Formula  Case  Functional  Remark  Bond dissociation energy at 0 K [eV]
gas-phase dissociation AlMe2(acac) → AlMe2 + acac  acac: acetylacetonato  ωB97M-V//ωB97X-D3(BJ)  not checked against measurements  5.99
gas-phase dissociation CuCp(py) → Cu(py) + Cp  py: pyridine  r2SCAN-D4//ωB97X-D3(BJ)  not checked against measurements  3.31
gas-phase dissociation SiCl3(NHMe) → SiCl2(NHMe) + Cl  -  r2SCAN-D4//ωB97X-D3(BJ)  not checked against measurements  4.61
vapor-phase elimination of atomic Br from RhClBr to give RhCl  -  ωB97M-V//ωB97X-D3(BJ)  not checked against measurements  2.45
the gas-phase dissociation TiF(OH) → Ti(OH) + F  -  CCSD(T)//ωB97X-D3(BJ)  not checked against measurements; a ground state's spin is unsure  6.78
gas-phase dissociation Ru(CO)2(CNMe) → Ru(CO)(CNMe) + CO  CNMe: methyl isocyanide  B2GP-PLYP-D3(BJ)//ωB97X-D3(BJ)  not checked against measurements; a ground state's spin is unsure  1.94
gas-phase dissociation Cu(acac)(C2H4) → Cu(acac) + C2H4  acac: acetylacetonato  ωB97M-V//ωB97X-D3(BJ)  not checked against measurements  1.49
the gas-phase dissociation WF2Cl2 → WF2Cl + Cl  -  ωB97M-V//ωB97X-D3(BJ)  not checked against measurements  3.74